Computed values

r2SCAN run on beta-Au7Ga2 finished: unscreened plasma energy of free electrons = 5.17 eV, least unscreened plasma energy over polarisations = 4.46 eV, plasmonic quality −ε1/ε2 at 633 nm = 0.85, sunlight absorbed by an opaque piece = 26 %, daylight through a 10 nm film = 25 %, width of hyperbolic range = 0.00 eV
r2SCAN+rVV10 run on defect chalcopyrite zinc indium selenide finished: nearest neighbours (Zn–Se) = 2.46 Å, nearest neighbours (In–Se) = 2.60 Å